## Nb-Mo compound NbMo2 (I4/mmm, #139), (001) surface plane, 19.1-Å-thick slab
DFT-LDA results
remark: doubtful: it includes the strain energy of another functional's geometry
surface formation energy: 4.08 J m-2

## CdSnGe2O6 (C2/c, #15), (010) surface plane, 10.0-Å-thick slab
HSE results
remark: doubtful: it includes the strain energy of another functional's geometry
surface formation energy: 0.37 J m-2

## Sc-Ti-Ga compound ScTi2Ga4 (I4/mmm, #139), (101) surface plane, 4.2-Å-thick slab
DFT-LDA results
remark: doubtful: it includes the strain energy of another functional's geometry
surface formation energy: 1.73 J m-2

## Co-Ni-Cu compound Co2NiCu2 (I4mm, #107), (110) surface plane, 6.9-Å-thick slab
r²SCAN results
remark: doubtful: it includes the strain energy of another functional's geometry
surface formation energy: 2.14 J m-2

## BaLaNO (Pca21, #29), (100) surface plane, 7.4-Å-thick slab
GGA-PBEsol results
surface formation energy: 0.62 J m-2

## strontium copper gallium silicide (SrCuGaSi2) (I-4m2, #119), (100) surface plane, 6.4-Å-thick slab
HSE results
remark: doubtful: it includes the strain energy of another functional's geometry
surface formation energy: 0.81 J m-2

## Pt-Ni-Cu compound PtNi2Cu3 (Cm, #8), (010) surface plane, 7.8-Å-thick slab
GGA-PBEsol results
surface formation energy: 2.24 J m-2

## La4YIn5 (P4/mmm), (101) surface, 11.2 Å film
PET-OMat-S (machine-learned potential) results
surface formation energy: 0.87 J m-2

## Nb-V-Ga compound NbV2Ga2 (C2/m, #12), (001) surface plane, 4.8-Å-thick slab
r²SCAN results
surface formation energy: 2.05 J m-2

## Ni-Ag-Cu compound NiAgCu2 (R3m, #160), (11-20) surface plane, 7.9-Å-thick slab
HSE results
remark: doubtful: it includes the strain energy of another functional's geometry
surface formation energy: 1.02 J m-2

## GaAl2PAs2 (Immm), (001) surface, 11.3 Å film
DFT-LDA results
remark: doubtful: it includes the strain energy of another functional's geometry
surface formation energy: 0.85 J m-2

## rubidium rhenium iodide (Rb2ReI6) (Fm-3m, #225), (111) surface plane, 13.0-Å-thick slab
DFT-LDA results
remark: not the ground state; doubtful: it includes the strain energy of another functional's geometry
surface formation energy: 0.09 J m-2

## rubidium cobalt hydride (Rb3CoH6) (Fm-3m, #225), (110) surface plane, 11.9-Å-thick slab
GGA-PBEsol results
surface formation energy: 0.36 J m-2

## Zr-Ag compound Zr4Ag3 (I4/mmm, #139), (100) surface plane, 6.7-Å-thick slab
DFT-LDA results
remark: doubtful: it includes the strain energy of another functional's geometry
surface formation energy: 2.09 J m-2

## V-W-Cr compound V5W4Cr (P4/mmm, #123), (110) surface plane, 8.5-Å-thick slab
PET-OMat-S (machine-learned potential) results
surface formation energy: 2.84 J m-2

## yttrium silver aluminum germanide (Y3AgAl3Ge2) (P-62m, #189), (10-10) surface plane, 12.1-Å-thick slab
GGA-PBEsol results
surface formation energy: 1.24 J m-2

## titanium niobium germanide (TiNb4Ge3) (I4/mcm, #140), (101) surface plane, 4.5-Å-thick slab
r²SCAN results
surface formation energy: 1.89 J m-2

## Pb3SeTe2 (P4/nmm, #129), (100) surface plane, 11.3-Å-thick slab
GGA-PBEsol results
remark: doubtful
surface formation energy: 0.35 J m-2

## Nb2Pt3 (Immm), (001) surface, 7.1 Å film
rev-vdW-DF2 results
remark: doubtful: it includes the strain energy of another functional's geometry
surface formation energy: 2.77 J m-2

## yttrium nickel aluminum silicide (Y2NiAl4Si2) (I4/mmm, #139), (001) surface plane, 9.5-Å-thick slab
PET-OMat-S (machine-learned potential) results
surface formation energy: 0.97 J m-2

## IrCo3Ni (R3m), (11-20) surface, 7.7 Å film
BEEF-vdW results
remark: doubtful: it includes the strain energy of another functional's geometry
surface formation energy: 2.33 J m-2

## Rh2Zn4GeSi (P-6m2, #187), (11-20) surface plane, 6.1-Å-thick slab
r2SCAN+SOC results
remark: doubtful: it includes the strain energy of another functional's geometry
surface formation energy: 1.38 J m-2

## Rh-Sn compound Rh8Sn (I4/mmm, #139), (001) surface plane, 3.8-Å-thick slab
r²SCAN results
surface formation energy: 2.24 J m-2

## barium gallium tin arsenide (Ba2GaSnAs) (P21/m, #11), (010) surface plane, 4.6-Å-thick slab
r²SCAN results
surface formation energy: 0.57 J m-2